DFT results

amorphous Si93La7 oxide by r2SCAN+rVV10 (remark: a learned potential made the glass; the cells have voids; this method failed its lab check; its conductivities tend to be low) → Allen–Feldman thermal conductivity κ_AF at room temperature 0.865 W/m·K, thermal diffusivity κ/(ρc) at room temperature 0.526 mm²/s
amorphous germanium-selenium-sulfur (28 at.% Ge, 53 at.% Se and 19 at.% S) by r2SCAN+rVV10 (remark: a learned potential made the glass; this method failed its lab check; its conductivities tend to be low) → Allen–Feldman thermal conductivity κ_AF at room temperature 0.143 W/m·K, thermal diffusivity κ/(ρc) at room temperature 0.113 mm²/s